When an O atom (neighbours Ga at 1.96 Å (which has 3 O), Ga at 2.00 Å (5 O), Zn at 2.04 Å (4 O), In at 2.30 Å (5 O); 2.87 Å from the defect) at an O vacancy (charge +1; the missing O was bonded to 1 In, 2 Ga and 1 Zn; nearest metals Ga at 2.0 Å, In at 2.4 Å, Ga at 2.5 Å, Ga at 2.8 Å and Zn at 2.9 Å) in amorphous form of InGaZnO₄ is calculated with HSE06 on r2SCAN geometries (remark: a learned potential made the glass; it may ionize in a larger cell; this form is never the stable one in HSE06), the s-channel spin population in the atom's projector augmented-wave sphere is 0.011 electrons and the on-site p spin magnetisation within the PAW radius is 0.045 electrons.